Computed values

Formula & Case & Method & Remark & Initial-state contribution to the W 4f7/2 core-level shift relative to W bonded to 6 F in gas-phase WF$_6$ [eV] \\
\hline
clean (110)-oriented GaAs surface & W atom (in F5W; bonded to 5 F, and to As of the surface) of the adsorbed product of the step WF6 → WF5* + F*, surface concentration Γ = 0.74 nm⁻² & r2SCAN ΔSCF on r2SCAN+rVV10 geometries & not checked against measurements; the product may have lower forms; less sure for a transition metal in a compound & -1.38 \\
hydroxylated MgO(111) substrate with 13.1 × 10¹⁴ bridging OH groups/cm² & W atom (in F5W; bonded to 5 F, and to O of the surface) of reacted WF6 (split into F5OW (with O from the slab, with no bond to the surface) and F (on Mg)), surface concentration Γ = 1.09 nm⁻² & r2SCAN ΔSCF on r2SCAN+rVV10 geometries & not checked against measurements; other products may be lower; less sure for a transition metal in a compound & -4.86 \\